[HSE] interstitial O atom in the vicinity of the a-SiO2/a-InGaZnO4 interface, distance to interface 2 = 1.6 Å, in a-SiO2, CN(O) = 2 at q = +2, CN(Si) = 2 at q = -2 (remark: one site in one model; one charge is only metastable; not converged with the cell's size; its depth differs with its charge; this method missed its lab check): (+1/0) charge transition level above the VBM of amorphous InGaZnO4 = -0.44 eV, thermodynamic transition level (+1/0), energy below the conduction band minimum of amorphous InGaZnO4 = 3.07 eV, (+1/0) charge transition level above the VBM of amorphous SiO2 = 0.61 eV, thermodynamic transition level (+1/0), energy below the conduction band minimum of amorphous SiO2 = 6.87 eV